r²SCAN+rVV10 run on InVTe2O8 in P21/c, (100) surface finished: VBM depth below vacuum = 7.4 eV
r2SCAN run on Co2WZn in Fm-3m finished: average volume per atom = 12 A^3/atom
r2SCAN run on C18Nb13Yb6 in R-3 finished: ρ_calc = 9.00 g/cm^3, decomposition energy ΔE_d (compound minus competing phases) = -2 meV/atom, cohesive energy per atom = 6.86 eV per atom, DOS at E_F = 0.37 per eV per atom
r2SCAN run on CoMn5V4 in P4/m finished: total magnetic moment per atom = 0.6 Bohr magnetons per atom
r2SCAN run on Ba3O6Te in P-1 finished: stabilisation energy of the self-trapped hole relative to the delocalised hole = 0.77 eV, hole polaron level above the VBM = 2.06 eV
r²SCAN+rVV10 run on BaClO3V in Pnma finished: average volume per atom = 17 A^3/atom
the study of a defect (r²SCAN+rVV10, against HSE06's band edges, with one trapped carrier's self-interaction removed) run on La3Bi5O8I4Cl4 in P4mm, Pb on Bi's site finished: ΔH_f of the defect at E_F = E_VBM + E_g/2 in its most favorable growth limit = 0.28 eV
G0W0 from r²SCAN run on 2H-S2Sn, start: r²SCAN, carriers: electrons finished: minimum eigenvalue of the G0W0 electron effective mass tensor = 0.35 m0, maximum eigenvalue of the G0W0 electron effective mass tensor = 1.02 m0, assured G0W0 electron DOS effective mass = 1.73 m0, G0W0 Fermi surface complexity factor for electrons = 7.5, assured Fermi surface complexity factor for electrons from G0W0 = 7.5
r2SCAN run on Ir3Cu3Ga8 in R-3m, no spin finished: formation enthalpy = -0.2 eV per atom
r2SCAN run on Mg11CdSb6N18 in P1, (-111) surface (remark: may be polar) finished: γ_surf = 1.7 J m-2
r2SCAN run on Ag2HfSi3O9 in P63/m (remark: no self-trapped carrier was found) finished: self-trapping energy E_ST for electrons = 0.00 eV
r2SCAN run on Mg9Mn8O25Zn8 in I4/mmm finished: modulus of rigidity (G) = 83 GPa, Young modulus = 215 GPa